Computed values

crystal	system	method	remark	initial-state In 1s binding-energy shift (relative to its element's mean in the defect-free film) [eV]	initial-state In 1s binding-energy shift (relative to the same atom without the defect) [eV]
amorphous In-Zn oxide (In:Zn = 5:1)	In atom (neighbours O at 2.11, 2.12, 2.17, 2.24 and 2.39 Å; H at 1.81 Å; nearest metal In at 3.29 Å; 1.81 Å from the defect) at interstitial H (charge -1; as H on metal; nearest metals In at 1.8 Å, In at 2.1 Å, In at 2.8 Å, In at 3.1 Å and In at 3.2 Å)	DFT (r2SCAN)	not checked against measurements; a learned potential made the glass; usually not the lowest form at this charge; without the cell's charged background, about 0.2 eV higher per unit of positive charge; with the core hole its sign may differ	-0.21	-0.16